{"formula": "CaSnO3 (calcium tin oxide)", "sg": "Pnma, No. 62", "case": "(100) surface, 8.5 Å slab", "xc": "HISS+SOC", "calculated smallest direct gap [eV]": 4.042}
{"formula": "YMoN3", "sg": "Ama2", "case": "(100) surface, 3.7 Å film", "xc": "HSE06 hybrid DFT", "calculated smallest direct gap [eV]": 2.391}
{"formula": "AsRhS(010) surface", "sg": "Pca2_1, No. 29", "case": "17.3 Å slab", "xc": "HSE06 hybrid DFT", "calculated smallest direct gap [eV]": 0.834}
{"formula": "YAuO2", "sg": "P63/mmc", "case": "(10-10) surface, 12.2 Å film", "xc": "r2SCAN meta-GGA", "calculated smallest direct gap [eV]": 3.027}
{"formula": "Cs2MoO2S2", "sg": "C2/c", "case": "(001) surface, 4.4 Å film", "xc": "r2SCAN meta-GGA", "calculated smallest direct gap [eV]": 2.982}
{"formula": "Ga2SSe", "sg": "R3m, No. 160", "case": "sheet, N = 3 layers", "xc": "r²SCAN+D3(BJ)", "calculated smallest direct gap [eV]": 1.991}
{"formula": "AsCaHZn(11-20) surface", "sg": "R-3m, No. 166", "case": "10.2 Å slab", "xc": "mBEEF", "calculated smallest direct gap [eV]": 1.633}
{"formula": "As4Ba3Mg2(010) surface", "sg": "C2/m, No. 12", "case": "6.8 Å slab", "xc": "HSEsol", "remark": "doubtful: the gap is so narrow that the bands may be crossed or inverted", "calculated smallest direct gap [eV]": 0.096}
{"formula": "GeSi3(100) surface", "sg": "Pmmn, No. 59", "case": "9.7 Å slab, dangling bonds saturated with H", "xc": "HISS", "calculated smallest direct gap [eV]": 1.987}
{"formula": "Cl3Li6N(11-20) surface", "sg": "P-3m1, No. 164", "case": "3.6 Å slab", "xc": "HSE06 hybrid DFT", "calculated smallest direct gap [eV]": 2.242}
{"formula": "Br2K(010) surface", "sg": "C2/m, No. 12", "case": "9.8 Å slab", "xc": "HSE06 hybrid DFT", "calculated smallest direct gap [eV]": 3.324}
{"formula": "FO3SeY(001) surface", "sg": "P2_1/c, No. 14", "case": "10.6 Å slab", "xc": "DFT-LDA", "calculated smallest direct gap [eV]": 3.933}
{"formula": "Al2O7Si2(010) surface", "sg": "P2_1/c, No. 14", "case": "9.3 Å slab", "xc": "HSE06 hybrid DFT", "calculated smallest direct gap [eV]": 5.935}
{"formula": "Ge3Si", "sg": "I-42d", "xc": "DFT (PBEsol)", "calculated smallest direct gap [eV]": 0.596}
{"formula": "AlAs2B(11-20) surface", "sg": "R3m, No. 160", "case": "7.3 Å slab", "xc": "HSE06 hybrid DFT", "calculated smallest direct gap [eV]": 1.731}
{"formula": "PtS6SnTi", "sg": "R3, No. 146", "xc": "HSEsol", "calculated smallest direct gap [eV]": 1.759, "hole mass (harmonic mean over directions) [m_e]": 0.910}